Formula, Symmetry, Theory, 450 nm reflectance [%], 550 nm reflectance [%], 633 nm reflectance [%], 650 nm reflectance [%]
Ca2MgPt2Sn3, Cm, DFT (r2SCAN), 52, 50, 53, 54
Ni7In2GaAs2, C2/m, DFT (r2SCAN), 52, 61, 65, 66
LaZrS3, Cmcm, DFT (r2SCAN), 26, 16, 20, 21
Zr5Ga2Sb2, Cmce, DFT (r2SCAN), 41, 45, 46, 47
Sr2CaGeN, P4/mmm, r2SCAN+rVV10, 26, 20, 26, 26
BaMg2Ag2Ga2, R-3m, DFT (r2SCAN), 45, 38, 53, 56
Li3Au3In2, R3m, DFT (r2SCAN), 65, 67, 67, 68
MnNi6Al, P4/mmm, DFT (r2SCAN), 62, 64, 63, 63